Within SevenNet-l3i5 (machine-learned potential), Sr3Sc2O6 in I4/mmm (-1.2% biaxial strain in the (001) plane) is found to have a V/N of 15 A^3/atom.

orthorhombic MgZr3Zn2NiAl2 in Amm2, no. 38 was studied in PET-OMat-S (machine-learned potential), where its bulk elastic modulus equals 101 GPa.

Within DFT (r2SCAN), monoclinic Ba2CaPbTe4 in P2/m, no. 10 is found to have a calculated band-gap energy of 2.2 eV.

monoclinic Hf2SnSTe5 in Cm, no. 8 was studied in DFT-PBEsol, where its electronic DOS in a window of about ±0.4 eV centered on the Fermi energy equals 0.545 states/eV per atom.